With HSE06 (partly with r²SCAN force constants) + T-matrix and Boltzmann transport, we obtain for Hf(In) in rhombohedral GaInO₄Zn (space group R3m) (ordered model, q = +1, n_def = 1×10²⁰ cm⁻³, T = 300 K, BTE-RTA without phonon-carrier scattering) (remark: the same calculation in r2SCAN missed its lab check on dopants that give free carriers; the defect's scattering is probably a little low; the real, disordered material conducts heat much less well) a cutoff phonon mean free path for 50% accumulation of κ_lat of 170 nm.